Simulation summary

| compound | symmetry | method | lattice thermal conductivity along the a axis at room temperature from the Boltzmann transport equation with r2SCAN [W m-1 K-1] | κ_lat,b (300 K, BTE, r2SCAN) [W m-1 K-1] | lattice thermal conductivity κL in the c direction at room temperature from the phonon BTE with the r2SCAN functional [W m-1 K-1] | cutoff MFP giving half of the total lattice thermal conductivity at room temperature by the BTE with the r2SCAN meta-GGA [nm] | lattice contribution to the thermal conductivity at room temperature (directional average, single isotope per element, r2SCAN + BTE) [W m-1 K-1] | four-phonon (4ph) share of scattering among the phonons responsible for heat transport at room temperature from the Peierls–Boltzmann equation in r2SCAN [%] |
|---|---|---|---|---|---|---|---|---|
| monoclinic BaRh2Si9 | C2/c | r2SCAN | 6.33 | 3.78 | 7.18 | 90.6 | 5.81 | 4.2 |
| rhombohedral ZnGaPS | R3m | r2SCAN | 30.35 | 30.35 | 33.02 | 415.2 | 32.67 | 10.0 |